r²SCAN predicts that Nb on Hf's site next to a vacancy of O in monoclinic HfO2 in P21/c (charge +1, on the O site with 4 Hf at 2.14 to 2.25 Å) (remark: such values missed their lab check, which had only other elements; the frozen core may make Hf's shifts 10 to 20% too large) has a Hf 4f binding energy shift from the defect-free crystal in the initial-state approximation, for one atom 2.7 Å from the defect centre (lower value of 2 site types at this distance) of -0.01 eV, an initial-state Hf 4f core-level shift (CLS, binding-energy scale) from pristine bulk for one atom in the shell 2.7 Å from the defect center, higher in value of the shell's 2 site classes of 0.13 eV, an initial-state chemical shift of the hafnium 4f binding energy for one atom 2.8 Å from the centre of the defect, referenced to the perfect lattice of 0.09 eV, an initial-state chemical shift of the hafnium 4f binding energy for one atom 3.7 Å from the centre of the defect, referenced to the perfect lattice of 0.31 eV and an initial-state chemical shift of the hafnium 4f binding energy for one atom 3.8 Å from the centre of the defect, referenced to the perfect lattice of 0.21 eV.
r²SCAN gives nitrogen replacing oxygen next to phosphorus replacing silicon in zircon-type HfSiO₄ (q = -2) (remark: such values missed their lab check, which had only other elements; the frozen core may make Hf's shifts 10 to 20% too large) an initial-state chemical shift of the hafnium 4f binding energy for one atom 2.7 Å from the centre of the defect, referenced to the perfect lattice of -1.43 eV, an initial-state chemical shift of the hafnium 4f binding energy for one atom 2.9 Å from the centre of the defect, referenced to the perfect lattice of -1.03 eV, an initial-state chemical shift of the hafnium 4f binding energy for one atom 3.4 Å from the centre of the defect, referenced to the perfect lattice of -0.58 eV and an initial-state chemical shift of the hafnium 4f binding energy for one atom 4.1 Å from the centre of the defect, referenced to the perfect lattice of -1.38 eV.